DFT results

Compound & Symmetry & Theory & Result \\
\hline
vanadium nitride V$_{32}$N$_3$ & #10 & r²SCAN & mean net atomic charge of V from Bader analysis 0.17 e; mean net atomic charge of N from Bader analysis -1.78 e \\
YGa & Pm-3m & r²SCAN & interband contribution to ε$_2$ at 3 eV 14; interband contribution to ε$_2$ at 5 eV 4.8 \\
C$_2$H$_4$N$_2$O$_2$ & #14 & r2SCAN+rVV10 & formation energy per atom -0.23 eV/atom \\
strontium magnesium silicide SrMg$_4$Si$_2$ & #136 & r²SCAN & interband contribution to ε$_2$ at 0.5 eV 41; interband contribution to ε$_2$ at 0.75 eV 23; interband contribution to ε$_2$ at 1 eV 17; interband contribution to ε$_2$ at 1.25 eV 19; interband contribution to ε$_2$ at 1.5 eV 22; interband contribution to ε$_2$ at 2 eV 25 \\
cesium lithium titanium selenide Cs$_2$Li$_2$TiSe$_4$ & #21 & r2SCAN+rVV10 & cell volume per atom 29.8 Å³ per atom \\
niobium vanadium aluminum boride Nb$_2$VAlB$_8$ & #191 & r²SCAN & formation energy per atom -0.58 eV/atom \\
cobalt gold fluoride CoAuF$_6$ & #2 & r2SCAN+U+rVV10 & average electron effective mass 2.90 m_0 \\
ZnTiN2 & Pna21 & r²SCAN & electron effective mass m$_n$* (density of states) 1.7 m_0; N$_C$ (300 K) 5.4e+19 cm^-3; CB1–CB2 separation 0.17 eV; hole effective mass 1.7 m_0; hole DOS mass m$_{dh}$ 5.8 m_0; 300 K effective density of valence-band states N$_V$ 3.5e+20 cm^-3 \\